crystal & theory & remark & reaction energy (each species adsorbed separately) [eV] \\
\hline
SiHF$_{2}$* → SiHF* + F* on the Si-terminated NiSi$_{2}$(111) surface & r2SCAN+rVV10//rev-vdW-DF2 & not checked against measurements & 0.17 \\